Simulation summary

1. tetragonal LaNb2Si2C (P4/mmm, No. 123): hybrid DFT (HSE06) (remark: doubtful: it includes the strain energy of another functional's geometry) formation energy per atom -0.71 eV per atom